{"compound": "HgZnTe2", "space_group": "P-4m2", "method": "HSE06", "computed least direct gap [eV]": 0.97, "computed band gap with spin-orbit coupling [eV]": 0.67}
{"compound": "Pb₄Ir₄O₁₃", "space_group": "F4̄3m", "method": "r2SCAN", "magnetic moment [μB per atom]": 0.00}
{"compound": "LaInTi₂Sb₂O₁₂", "space_group": "P312", "system": "interstitial H (Hᵢ)", "method": "the study of a defect in HSE06 (on r²SCAN's structures)", "interstitial hydrogen's donor level below the conduction-band bottom, by HSE06 [eV]": 0.44, "defect's deepest level by HSE06, from the nearer band edge [eV]": 0.44}
{"compound": "TaSiTe", "space_group": "P4/nmm", "system": "(001) slab", "method": "r²SCAN+rVV10", "work function [eV]": 4.34}
{"compound": "Ti₃VO₈", "space_group": "C222", "method": "r²SCAN+U", "remark": "the magnetic order is undecided", "largest atomic moment [μB]": 0.78, "magnetisation [T]": 0.08, "lead of parallel spins over the best other order [meV per magnetic atom]": 0.0}
{"compound": "Mo₉O₂₃F₈", "space_group": "Cm", "method": "r²SCAN+U+rVV10", "shear modulus [GPa]": 39, "Young's modulus [GPa]": 95}
{"compound": "Pt3Ga2GeSi3", "space_group": "Pmmn", "method": "r2SCAN", "shear modulus [GPa]": 31, "Young's modulus [GPa]": 86}
{"compound": "HgCdP4", "space_group": "F222", "method": "r²SCAN+rVV10", "formation energy [eV per atom]": -0.07}